Calculated properties

crystal & space group & system & functional & result \\
\hline
uranium trisilicide (USi$_{3}$) & #221 & (001) biaxial strain, ε = +1.5% & LDA & density of states within about 0.2 eV of the Fermi level 0.823 states/eV per atom; mean Fermi velocity 4.075 10⁵ m/s \\
CoRuBr6 & C2/m & - & r2SCAN+rVV10 & density of states within about 0.2 eV of the Fermi level 0.210 states/eV per atom; spin polarisation near the Fermi level 26.66 %; largest spin moment on one atom 2.520 μB \\
AgInGa$_{5}$ & #123 & (110) biaxial strain, ε = -2.4% & LDA & density of states within about 0.2 eV of the Fermi level 0.407 states/eV per atom \\
Mn$_{3}$FePt$_{2}$ & #123 & at the lattice parameters of Mn$_{3}$FeNi$_{2}$ & PBEsol & density of states within about 0.2 eV of the Fermi level 1.036 states/eV per atom; spin polarisation near the Fermi level 12.68 %; largest spin moment on one atom 3.350 μB; magnetocrystalline anisotropy (positive for an easy axis) 0.286 meV/atom; magnetocrystalline anisotropy per volume (positive for an easy axis) 4.012 MJ/m³; orbital moment of the most magnetic element 0.026 μB \\